Calculated properties

r2SCAN+rVV10 with HSE06 band edges predicts that WS2/MoSe2 bilayer (remark: this method failed a lab check: barrier for holes) has a valence band lineup (MoSe2 measured from WS2) of 0.224 eV.